We ran r2SCAN+rVV10 on a perovskite superlattice with SrTiO3 and BaZrO3 layered parallel to the (001) plane (1 and 1 cation planes in turn, stress-free, space group Pc, pseudocubic axes a ≤ b) (remark: not checked against measurements; omits the quantum motion that keeps real SrTiO3 non-polar) and found that its site-averaged Ti polar displacement δ_a is 0.141 Å, its mean Ti polar displacement ⟨u_b⟩ is 0.141 Å and its mean polar off-centring of titanium along the c axis is 0.057 Å.
We ran r2SCAN+rVV10 on an anatase-based superlattice with TiO2 and HfO2 layers parallel to the (001) plane (1 and 1 cation planes in turn, stress-free, space group C2, the ideal anatase cell's axes a ≤ b) (remark: not checked against measurements) and found that its site-averaged Ti polar displacement δ_a is 0.098 Å, its mean Ti polar displacement ⟨u_b⟩ is 0.098 Å and its mean polar off-centring of titanium along the c axis is 0.000 Å.
When rutile TiO2 with 1 Ga for Ti and 1 P for Ti in 8 formula units (lowest arrangement found, stress-free, space group P1, the ideal rutile cell's axes a ≤ b) is calculated with DFT (PBEsol) (remark: not checked against measurements; functionals give different space groups; undoped rutile TiO2 comes out much too soft; includes local shifts around the defects), the site-averaged Ti polar displacement δ_a is 0.028 Å, the mean Ti polar displacement ⟨u_b⟩ is 0.006 Å and the mean polar off-centring of titanium along the c axis is 0.029 Å.
When perovskite SrTiO3 with 1 Sc for Ti and 1 Ta for Ti in 8 formula units (lowest arrangement found, stress-free, space group Cm, pseudocubic axes a ≤ b ≤ c) is calculated with DFT-LDA (remark: not checked against measurements; functionals give different space groups; omits the quantum motion that keeps real SrTiO3 non-polar; includes local shifts around the defects), the site-averaged Ti polar displacement δ_a is 0.065 Å, the mean Ti polar displacement ⟨u_b⟩ is 0.004 Å and the mean polar off-centring of titanium along the c axis is 0.004 Å.
We ran DFT-LDA on rutile TiO2 with 4 interstitial H and 1 Ti vacancy in 8 formula units (lowest arrangement found, stress-free, space group P1, the ideal rutile cell's axes a ≤ b) (remark: not checked against measurements; undoped rutile TiO2 comes out much too soft; includes local shifts around the defects) and found that its site-averaged Ti polar displacement δ_a is 0.015 Å, its mean Ti polar displacement ⟨u_b⟩ is 0.051 Å, its mean polar off-centring of titanium along the c axis is 0.055 Å and its ionic polarization calculated from formal charges is 10.6 μC cm⁻².
When perovskite BaTiO3 with 1 Ca for Ba in 8 formula units (stress-free, space group Cm, pseudocubic axes a ≤ b ≤ c) is calculated with DFT (PBEsol) (remark: not checked against measurements; functionals give different space groups; includes local shifts around the defects), the site-averaged Ti polar displacement δ_a is 0.073 Å, the mean Ti polar displacement ⟨u_b⟩ is 0.073 Å and the mean polar off-centring of titanium along the c axis is 0.143 Å.
When SrTiO3 in the perovskite structure with 1 Al and 1 F substituting for Ti and O, respectively, per 4 f.u. (lowest arrangement found, stress-free, space group P4, pseudocubic axes a ≤ b ≤ c) is calculated with DFT (PBEsol) (remark: not checked against measurements; omits the quantum motion that keeps real SrTiO3 non-polar; includes local shifts around the defects), the site-averaged Ti polar displacement δ_a is 0.000 Å, the mean Ti polar displacement ⟨u_b⟩ is 0.000 Å and the mean polar off-centring of titanium along the c axis is 0.106 Å.
When CaTiO3 in the perovskite structure with 4 La and 4 Ga substituting for Ca and Ti, respectively, per 8 f.u. (one quasi-random cell, stress-free, space group P1, pseudocubic axes a ≤ b ≤ c) is calculated with DFT-LDA (remark: not checked against measurements; the perovskite cell's tilts and polarity may come from its cation order; includes local shifts around the defects), the site-averaged Ti polar displacement δ_a is 0.011 Å, the mean Ti polar displacement ⟨u_b⟩ is 0.024 Å, the mean polar off-centring of titanium along the c axis is 0.024 Å and the ionic polarization calculated from formal charges is 0.9 μC cm⁻².